First-principles data

- Be2AuTa2 (P4/mbm): r2SCAN theoretical band gap 0.00 eV